Simulation summary

* TiNiIn (space group P63/mmc): rMS-RPBEl (remark: doubtful: it includes the strain energy of another functional's geometry) heat of formation -0.28 eV atom⁻¹
* TaNb3Ni4 (space group I4mm): N12 (remark: doubtful: it includes the strain energy of another functional's geometry) heat of formation -0.18 eV atom⁻¹
* Zr2TaSb (space group P4/mmm): RPA@r²SCAN heat of formation -0.41 eV atom⁻¹
* Co2ZrSi2 (space group I4/mmm): AM05 (remark: doubtful: it includes the strain energy of another functional's geometry) heat of formation -0.91 eV atom⁻¹
* Mo2CoCu (space group Pmm2): DFT (r2SCAN) heat of formation 0.22 eV atom⁻¹
* RuWCo2 (space group P2/m), 4/4 superlattice: DFT (PBEsol) heat of formation 0.03 eV atom⁻¹
* In4PN2Sb (space group I-4): MACE-MPA-0 (machine-learned potential) heat of formation 0.08 eV atom⁻¹
* Rh2SnSiS2 (space group P-1), 4/4 superlattice: DFT (r2SCAN) heat of formation -0.58 eV atom⁻¹
* Sr2Y2Ag2SeSTe4 (space group Amm2): DFT (r2SCAN) heat of formation -1.55 eV atom⁻¹
* Hg2SnGeP4 (space group I-4): DFT-LDA (remark: doubtful: it includes the strain energy of another functional's geometry) heat of formation 0.00 eV atom⁻¹
* PtRhCo8 (space group P4/m), 1/1 superlattice: MACE-MPA-0 (machine-learned potential) heat of formation 0.00 eV atom⁻¹
* ordered AlSb0.5As0.5 (space group P-421m), 2/2 superlattice: r²SCAN+D4 heat of formation -0.32 eV atom⁻¹